Computed values

## Sr2Ag4SbAs3 [P-4m2]
r²SCAN results
stiffness matrix element C44: 7.6 GPa